Simulation summary

Crystal, Space group, Case, Method, Result
Lu8O8H7F, R3m, at 15 GPa, HSE06, volume change -9.232 %
Ga2AlAsP2, C222_1, -, PBEsol, E_form -0.4 eV/atom